Computed values

Task: estimate the HSE06 result for Mo on In's site in InAlP2 (P-4m2).
Answer: highest stable charge 1 e and lowest stable charge -1 e

Task: estimate the DD-RSH-CAM result for O on Te's site in Mg3CdTe4 (P-43m) (an ordered alloy) (remark: a charge may not be stable).
Answer: highest stable charge 1 e

Q: What does r2SCAN with HSE06 band edges give for substitutional sodium on the zinc site in MgZn$_3$Se$_4$ (P$\bar{4}$3m) (chemically ordered alloy) (remark: a further charge may be stable; this method missed its lab check)?
A: The highest stable charge is 0.00 e and the lowest stable charge is -1 e.

Q: What does r2SCAN+rVV10 with HSE06 band edges give for substitutional rhodium on the gallium site in GaAlSb$_2$ (P$\bar{4}$m2) (chemically ordered alloy) (remark: a lower state may be missing)?
A: The highest stable charge is 1 e.